Computed values

Within MACE-MPA-0+D3(BJ) (machine-learned potential), wurtzite gallium antimonide(10-10) [P63mc] (7.6 Å film) is found to have an E_surf of 0.6 J m-2. orthorhombic TiPtSi(010) [Pnma] (9.4 Å film) was studied in PW91, where its WF equals 4.7 eV. Within r2SCAN, monoclinic Ba2BiTaO6(010) [C2/m] (6.1 Å film) is found to have an EA of 2.1 eV. Within LDA, neutral Vac_Nb (site 2 of 2) in trigonal Hf3TaNb2N6 [P3m1] (48-atom cell) is found to have a near-Fermi-level density of states (DOS, window half-width ≈ 0.4 eV) of 0.332 states/eV per atom. monoclinic Ni3In2Sb2 [C2/m] was studied in r2SCAN, where its mean atomic volume equals 18 Å3/atom. rhombohedral BeGeAs2(11-20) [R3m] (3.8 Å film) was studied in PBEsol, where its average nearest-neighbor distance ⟨d_NN⟩ equals 2.252 Å, its slab thickness between the outermost nuclei equals 2.425 Å and its closest atom–atom distance equals 2.191 Å. Neutral H_i in monoclinic ordered GaP0.5As0.5 [Cm] (under -0.75% of biaxial strain in the (11-20) plane ({110} on the underlying cubic axes), 36-atom cell, from the pure elements) was studied in PW91 (remark: doubtful: it includes the strain energy of another functional's geometry), where its formation energy E_f equals 2.1 eV. Al substituting for Si (6-fold site) in Ge3Si3N8 [Imm2] (1 in 6) was studied in PBEsol0, where its calculated energy separation between the highest filled and lowest empty states equals 0.000 eV. Within rev-vdW-DF2, monoclinic SnSi5C6 [Cm] is found to have a calculated widest DOS gap near the Fermi level E_F of 0.966 eV and a calculated energy separation between the highest filled and lowest empty states of 0.966 eV. orthorhombic Ga2AlPAs2(010) [Imm2] (17.8 Å film) was studied in PBEsol, where its average nearest-neighbor distance ⟨d_NN⟩ equals 2.386 Å, its slab thickness between the outermost nuclei equals 16.28 Å and its closest atom–atom distance equals 2.329 Å. Within r2SCAN+rVV10, a sheet of PbGeO2 [Pc] (1 layer) is found to have an EA of 2.2 eV. Within vdW-DF-cx, a 2D slab of monoclinic MoReS4 [Pm] (1 layer) is found to have a near-Fermi-level density of states (DOS, window half-width ≈ 0.2 eV) of 0.515 states/eV per atom. Mo2Se3Te [Cm] was studied in PBE (remark: doubtful), where its electron band mass equals 0.51 m₀. Within PET-OMAD-S (machine-learned potential), epsilon-tantalum nitride(10-10) [P-62m] (12.0 Å film) is found to have an E_surf of 2.5 J m-2. Within PBE, orthorhombic ordered Ga0.5Al0.5As(100) [Pmn21] (12.2 Å film) is found to have an E_surf of 0.6 J m-2. Neutral Vac_Ti (site 1 of 3) in tetragonal Ba2SrTi3O9 [P4mm] (30-atom cell, from the pure elements) was studied in PBE, where its formation energy E_f equals 14.3 eV.